Computed values

Q: What does r²SCAN+rVV10 give for a single Cu adatom on Ru(0001) with a quarter monolayer of C (remark: the added element's arrangement is assumed)?
A: The nearest Ru neighbor distance in the transition-state geometry of the most favorable hop is 2.43 angstrom, the adatom height at the transition state of the easiest hop, relative to the clean surface's outermost atom is 0.99 angstrom, the Bader partial charge at the lowest-barrier hop's transition state is 0.25 e and the unsigned Hirshfeld spin moment of the adatom in the transition state for the easiest hop is 0.00 μB.

Q: What does r²SCAN+rVV10 give for a single Ru adatom on a monolayer of Ru adopting the in-plane lattice of Mo(110) (remark: the added element's arrangement is assumed)?
A: The nearest Ru neighbor distance in the transition-state geometry of the most favorable hop is 2.35 angstrom, the adatom height at the transition state of the easiest hop, relative to the clean surface's outermost atom is 0.24 angstrom, the Bader partial charge at the lowest-barrier hop's transition state is -0.30 e and the unsigned Hirshfeld spin moment of the adatom in the transition state for the easiest hop is 0.00 μB.

Q: What does r²SCAN+rVV10 give for a single Ru adatom on a monolayer of Ru adopting the in-plane lattice of Ir(111) (remark: the added element's arrangement is assumed)?
A: The nearest Ru neighbor distance in the transition-state geometry of the most favorable hop is 2.34 angstrom, the adatom height at the transition state of the easiest hop, relative to the clean surface's outermost atom is 1.82 angstrom, the Bader partial charge at the lowest-barrier hop's transition state is 0.03 e and the unsigned Hirshfeld spin moment of the adatom in the transition state for the easiest hop is 1.75 μB.